Simulation summary

At the r2SCAN+rVV10 level, AuScCl4 (space group C2/c) shows a formation energy per atom of -1.73 eV per atom.

At the r2SCAN+D4 level, AgNO₃ (silver(I) nitrate) (space group #161) shows a formation energy per atom of -0.32 eV per atom. Experiment gives AgNO3 (Pbca) a formation enthalpy of -0.25784 eV/atom (298.15 K).

According to r2SCAN, NiS (nickel monosulfide) (space group #160) has a formation energy per atom of -0.34 eV per atom. Experiment gives NiS (R3m) a formation enthalpy of -84.9 kJ/mol (millerite, 298.15 K).

At the r2SCAN level, Sn₂MnF₆ (space group #37) shows a formation energy per atom of -2.53 eV per atom.

At the r2SCAN+rVV10 level, BiSbTe (space group #156) shows a formation energy per atom of -0.14 eV per atom.

At the r2SCAN level, Li2BiSe2Br (space group R3m) shows a formation energy per atom of -1.12 eV per atom.

At the r2SCAN+rVV10 level, Li2TlAlS4 (space group I-42m) shows a formation energy per atom of -1.11 eV per atom.

According to rev-vdW-DF2, Rb₂GeS₃ (space group #12) has a formation energy per atom of -1.01 eV per atom.

At the r2SCAN level, WNa₂S₄ (space group #121) shows a formation energy per atom of -0.96 eV per atom.

At the r2SCAN level, Nb₂O (space group #162) shows a formation energy per atom of -1.29 eV per atom.

At the r2SCAN+rVV10 level, RbSnBr3 (space group R3c) shows a formation energy per atom of -1.30 eV per atom.

At the r2SCAN level, Cs₂Pt (cesium platinide) (space group #164) shows a formation energy per atom of -0.01 eV per atom.

At the PBE level, Be₁₂Co (space group #139) shows a formation energy per atom of -0.04 eV per atom.

According to r2SCAN, Pb₂ScLu₃Te₂ (space group #166) has a formation energy per atom of -0.97 eV per atom.

At the r2SCAN level, ScCa₃O₃N (space group #123) shows a formation energy per atom of -2.87 eV per atom.

At the r2SCAN+rVV10 level, Zr₂InNS₂ (space group #166) shows a formation energy per atom of -1.54 eV per atom.

According to r2SCAN, Heusler alloy TiRu₂Ge has a formation energy per atom of -0.76 eV per atom.

At the r2SCAN+rVV10 level, BaTe₂Br (space group #63) shows a formation energy per atom of -1.45 eV per atom.

At the optB86b-vdW level, TlGe₃TeI₅ (space group #156) shows a formation energy per atom of -0.29 eV per atom.

At the PBE level, Ca₂C₆Te (space group #164) shows a formation energy per atom of -0.41 eV per atom.

According to r2SCAN+rVV10, SnUTe (space group #129) has a formation energy per atom of -0.75 eV per atom.

At the r2SCAN+rVV10 level, PdTl₂Cl₄ (space group #123) shows a formation energy per atom of -1.02 eV per atom.

At the HSE06 level, Ca₆Ge₂Se₃S₅ (space group #8) shows a formation energy per atom of -1.76 eV per atom.

According to r2SCAN, Pb₂HgMg₃Na₃ (space group #189) has a formation energy per atom of -0.18 eV per atom.